{"compound": "HfMoSi4", "space_group": "P4/mmm, no. 123", "method": "rev-vdW-DF2", "DOS within ~0.4 eV of E_F [states/eV per atom]": 0.285}
{"compound": "Zr10MnSb5", "space_group": "C2", "system": "neutral Sb vacancy (next to 10 Zr), 32-atom cell", "method": "EV93", "DOS within ~0.4 eV of E_F [states/eV per atom]": 0.931, "spin polarization near the Fermi level [%]": 3.70, "net spin magnetisation per cell [Bohr magnetons]": 4.697, "largest local magnetic moment (spin contribution) [Bohr magnetons]": 3.008}
{"compound": "Hf2Ni", "space_group": "I4/mcm, no. 140", "system": "Cu atom occupying a Ni lattice site, x_Cu = 12.5%", "method": "HSE06 hybrid DFT", "remark": "doubtful: the average over energy may be far from the value at the Fermi level itself, and can even change the other way", "DOS within ~0.4 eV of E_F [states/eV per atom]": 0.639}
{"compound": "TiTaW2", "space_group": "F-43m, no. 216", "system": "neutral O at an interstitial site, 32 atoms/cell", "method": "HISS", "DOS within ~0.4 eV of E_F [states/eV per atom]": 0.715}
{"compound": "CaAuZn2Ge", "space_group": "I4mm, no. 107", "system": "neutral Ca-on-Au antisite defect, 25 atoms/cell", "method": "HSE06 hybrid DFT", "DOS within ~0.4 eV of E_F [states/eV per atom]": 0.270}
{"compound": "AgIn4SbSe8", "space_group": "R3m, no. 160", "system": "neutral Sb-on-In antisite defect (4-fold site), 28 atoms/cell", "method": "vdW-DF2", "DOS within ~0.4 eV of E_F [states/eV per atom]": 0.083}
{"compound": "Ca3MgLa2Pt4", "space_group": "C222", "method": "SCAN+rVV10", "DOS within ~0.4 eV of E_F [states/eV per atom]": 0.545, "excess enthalpy over a mechanical mixture of I4/mmm Mg2LaPt2 and I4/mmm Ca2LaPt2 [meV atom⁻¹]": 10.20}
{"compound": "Nb2WMoSe8", "space_group": "P3m1", "method": "r2SCAN meta-GGA", "DOS within ~0.4 eV of E_F [states/eV per atom]": 0.379}